At the PET-MAD (a learned potential, unrelaxed) level, the a-Ti₀.₅₀(Si,Ge)0.50/Si₀.₅Ge₀.₅ junction with Si replaced by Ga at site 8 of the amorphous layer (neighbors: 6 Ti + 2 Si, sample 4) shows an energy of segregation from the bulk of 0.339 eV. According to r2SCAN (VASP, relaxed, force limit: 0.015, k points: 4, spin orbit: False), Sb for Si in plane 4 (site 1, with 4 Si as neighbours) at a contact of amorphous Pt0.50Si0.50 on Si, sample 1 has an energy of segregation from the bulk of -0.602 eV, a change in electron Schottky barrier height of -1.06 eV and a dopant-induced volume change ΔV of 7.10 Å3. According to r2SCAN (our DFT code, unrelaxed), B substituting for Si in plane 3 (site 1, 4 Si neighbors) at the a-Ti₀.₅₀Si₀.₅₀/Si interface, sample 19 has an energy of segregation from the bulk of -0.575 eV and a change in electron Schottky barrier height of 0.456 eV. According to r2SCAN (VASP, relaxed, spin orbit: False), substitutional Sb on Si site 1 (2 Ge and 2 Si neighbors) in layer 3 of the a-Ti₀.₅₀(Si,Ge)0.50/Si₀.₅Ge₀.₅ interface (sample 1) has an energy of segregation from the bulk of -0.417 eV, a change in electron Schottky barrier height of -0.542 eV and a dopant-induced volume change ΔV of 8.39 Å3.